Relaxed structures from a DFT study of the aqueous cleavage of the Si-O bond of Si(OH)3-OC(O)CH3 (a cluster model of deposited SiO2) by H3PO4; 3 further explicit waters

They can include metastable forms and fragments. Learned potentials proposed many of the starting structures.

The reactants' complex (2 C, 15 H, 12 O, 1 P and 1 Si atoms, singlet), relaxed in B3LYP-D4 in a continuum of water:
31
pbc="F F F"
C -2.194 -2.169 0.488
C -2.182 -0.944 -0.37
O -3.054 -0.093 -0.397
O -1.08 -0.834 -1.135
Si -0.668 0.524 -2.066
O -0.354 1.747 -1.039
O -1.857 0.901 -3.1
O 0.597 0.068 -2.958
O 0.28 1.439 2.708
P 1.421 0.702 1.94
O 2.67 0.802 2.912
O 1.106 -0.818 1.948
O 1.688 1.271 0.581
O -1.77 2.135 1.337
O 2.801 -0.185 -1.442
O 1.357 -2.158 -0.184
H -1.397 -2.07 1.242
H -3.164 -2.28 0.986
H -1.963 -3.056 -0.119
H 0.438 1.635 -0.438
H -2.75 1.045 -2.75
H 1.479 -0.021 -2.508
H -0.557 1.695 2.165
H 2.985 1.707 3.084
H 1.233 -1.359 1.068
H -2.468 1.461 1.369
H -1.426 2.083 0.417
H 2.605 0.419 -0.685
H 3.716 -0.015 -1.714
H 0.503 -1.993 -0.626
H 2.006 -1.64 -0.713

The products' complex (2 C, 15 H, 12 O, 1 P and 1 Si atoms, singlet), relaxed in B3LYP-D4 in a continuum of water:
31
pbc="F F F"
C 0.578 3.225 -2.625
C 0.169 2.358 -1.474
O 1.169 1.786 -0.846
O -1.012 2.177 -1.155
Si -1.416 -1.593 -0.791
O -2.214 -0.284 -1.324
O -2.389 -2.886 -0.964
O -0.049 -1.901 -1.596
O 0.85 0.174 1.156
P -0.239 -0.575 1.858
O -1.227 0.314 2.66
O 0.263 -1.588 2.926
O -1.084 -1.415 0.828
O 2.279 -1.733 -0.247
O -2.11 2.327 1.386
O 1.898 -3.315 1.968
H 1.439 3.85 -2.348
H -0.263 3.844 -2.958
H 0.897 2.569 -3.452
H -1.79 0.6 -1.246
H -3.319 -2.818 -0.701
H 0.837 -1.881 -1.148
H 3.101 -1.535 -0.722
H -1.585 1.149 2.164
H 0.929 -2.295 2.584
H 0.885 1.183 -0.085
H 2.026 -0.912 0.233
H -1.826 3.169 1.777
H -1.686 2.293 0.498
H 2.192 -2.861 1.141
H 2.698 -3.425 2.505

An intermediate (2 C, 15 H, 12 O, 1 P and 1 Si atoms, singlet), relaxed in B3LYP-D4 in a continuum of water:
31
pbc="F F F"
C -3.762 -0.011 -2.811
C -2.424 -0.442 -2.277
O -1.755 -1.338 -2.82
O -2.029 0.197 -1.213
Si -0.525 0.036 -0.117
O 0.223 -1.023 -1.16
O -1.513 -0.559 1.095
O -0.321 1.686 -0.262
O 0.869 -0.002 0.983
P 2.059 -0.907 1.351
O 1.752 -1.661 2.689
O 2.166 -1.999 0.212
O 3.347 -0.164 1.53
O 1.614 3.314 0.583
O 3.777 2.085 0.549
O -0.666 -2.546 2.75
H -3.731 1.065 -3.042
H -4.029 -0.58 -3.709
H -4.526 -0.157 -2.032
H -0.362 -1.326 -1.905
H -2.445 -0.642 0.845
H -0.97 2.128 -0.828
H 0.881 2.697 0.305
H 0.82 -2.079 2.737
H 1.471 -1.82 -0.496
H 2.851 2.615 0.559
H 1.4 3.588 1.489
H 3.602 1.122 0.936
H 4.06 1.989 -0.378
H -1.062 -1.87 2.143
H -0.773 -3.395 2.294

An intermediate (2 C, 15 H, 12 O, 1 P and 1 Si atoms, singlet), relaxed in B3LYP-D4 in a continuum of water:
31
pbc="F F F"
C -4.337 0.356 -2.989
C -2.849 0.357 -2.776
O -2.046 0.277 -3.72
O -2.48 0.447 -1.529
Si -0.872 0.409 -0.719
O 0.002 0.525 -2.136
O -1.213 -1.082 -0.105
O -1.293 1.777 0.115
O 0.806 0.45 0.22
P 2.239 0.077 -0.131
O 2.529 -1.398 0.277
O 2.477 0.24 -1.662
O 3.282 0.992 0.547
O 0.734 0.038 3.127
O 0.603 -2.29 1.705
O 3.373 0.777 3.064
H -4.77 1.261 -2.536
H -4.581 0.315 -4.057
H -4.774 -0.511 -2.47
H -0.569 0.432 -2.945
H -0.568 -1.496 0.504
H -0.612 2.1 0.721
H 0.588 -1.65 2.455
H 1.801 -1.846 0.845
H 1.566 0.35 -2.109
H 0.591 -3.184 2.082
H 0.514 0.445 2.267
H 0.099 0.401 3.763
H 3.374 0.894 1.583
H 3.941 0.047 3.358
H 2.446 0.488 3.254
